Calculated properties

Formula, Space group, Case, Theory, Energy relative to the P31m ordering [meV/atom]
Cu3AlGa2Te6, Cm, Cm order with 53% unlike pairs, DFT-PBEsol, -41.52